formula; space group; system; theory; remark; result
AlN (aluminum nitride); -; defect pair of a C atom occupying a N lattice site and a S atom occupying a N lattice site; r2SCAN; -; minimum energy found with respect to the nearest pair for charge 0 and defect–defect distance 4.37 Å 0.16 eV
InP (indium phosphide); -; defect pair of a N atom occupying a P lattice site and a Sn atom occupying an In lattice site; r2SCAN; -; minimum energy found with respect to the nearest pair for charge +1 and defect–defect distance 4.9 Å -0.16 eV
InGaZnO4; P2/m; F on O's site next to Sn on In's site, an ordered alloy; r2SCAN; -; "minimum energy found with respect to the nearest pair for charge +2 and defect–defect distance 3.98 Å -0.25 eV; minimum energy found with respect to the nearest pair for charge +2 and defect–defect distance 3.99 Å -0.24 eV"
zinc-blende ZnS; F-43m; Cl on S's site next to Na on Zn's site; r2SCAN; -; minimum energy found with respect to the nearest pair for charge 0 and defect–defect distance 4.47 Å 0.55 eV
monoclinic HfO2; P21/c; Mg on Hf's site next to Mg on Hf's site; r2SCAN; Mg_Hf–Mg_Hf(-4) may not be converged; minimum energy found with respect to the nearest pair for charge -4 and defect–defect distance 4.54 Å -0.17 eV
rutile SnO2; P42/mnm; Al on Sn's site next to Zn on Sn's site; r2SCAN; -; minimum energy found with respect to the nearest pair for charge -3 and defect–defect distance 4.76 Å -0.25 eV
ZnO (zinc oxide); -; defect pair of a Na atom occupying a Zn lattice site and a S atom occupying an O lattice site; r2SCAN; -; "minimum energy found with respect to the nearest pair for charge -1 and defect–defect distance 3.23 Å -0.35 eV; minimum energy found with respect to the nearest pair for charge -1 and defect–defect distance 3.79 Å -0.23 eV; minimum energy found with respect to the nearest pair for charge -1 and defect–defect distance 4.57 Å -0.15 eV"
4H-silicon carbide; -; defect pair of a B atom occupying a C lattice site and a Cl atom occupying a C lattice site; r2SCAN; -; "minimum energy found with respect to the nearest pair for charge +2 and defect–defect distance 4.35 Å 0.45 eV; minimum energy found with respect to the nearest pair for charge +2 and defect–defect distance 4.36 Å 0.43 eV"
wurtzite GaN; P63mc; Al on Ga's site next to F on N's site; r2SCAN; -; "minimum energy found with respect to the nearest pair for charge +2 and defect–defect distance 3.23 Å -0.05 eV; minimum energy found with respect to the nearest pair for charge +2 and defect–defect distance 3.73 Å -0.04 eV; minimum energy found with respect to the nearest pair for charge +2 and defect–defect distance 3.74 Å -0.04 eV; minimum energy found with respect to the nearest pair for charge +2 and defect–defect distance 4.54 Å -0.03 eV"
bixbyite indium oxide; -; defect pair of a Hf atom occupying an In lattice site and a missing O atom; r2SCAN; -; "minimum energy found with respect to the nearest pair for charge +3 and defect–defect distance 3.83 Å -0.30 eV; minimum energy found with respect to the nearest pair for charge +3 and defect–defect distance 4.03 Å -0.43 eV; minimum energy found with respect to the nearest pair for charge +3 and defect–defect distance 4.28 Å -0.48 eV; minimum energy found with respect to the nearest pair for charge +3 and defect–defect distance 4.3 Å -0.49 eV; minimum energy found with respect to the nearest pair for charge +3 and defect–defect distance 4.31 Å -0.36 eV; minimum energy found with respect to the nearest pair for charge +3 and defect–defect distance 4.34 Å -0.35 eV"
alpha-SnO; P4/nmm; K on Sn's site next to Na on Sn's site; r2SCAN; -; minimum energy found with respect to the nearest pair for charge -2 and defect–defect distance 4.94 Å -0.03 eV
β-gallium oxide; C2/m, No. 12; defect pair of a C atom occupying an O lattice site and a Sn atom occupying a Ga lattice site; r2SCAN; -; minimum energy found with respect to the nearest pair for charge -1 and defect–defect distance 3.64 Å 0.70 eV